Calculated properties

HISS gives Hf₃CN₂ (#189) (keeping the Nb₃CN₂ lattice) a calculated band gap of 0.00 eV.